amorphous SiO2 with 4.1 OH per nm², band of the rock of CH3 bonded to C (mixed with the N-C stretch of CH2 bonded to C and N; C-C stretch of CH3 bonded to C; the lower in wavenumber of 2 such; one mode per cell) at the reacting site before the step O-H* + (O)2Hf(NEtMe)2* → (O)3Hf(NEtMe)* + HNEtMe (earlier: Hf(NEtMe)4 binds at O-H and loses NEtMe as HNEtMe, then the grafted group loses NEtMe as HNEtMe to another O-H), 1.5 nm² cell | DFT-PBEsol (remark: not checked against measurements; one small patch, and a learned potential made the glass) | infrared intensity I⊥ (per cell, field perpendicular to the surface plane) 18 km/mol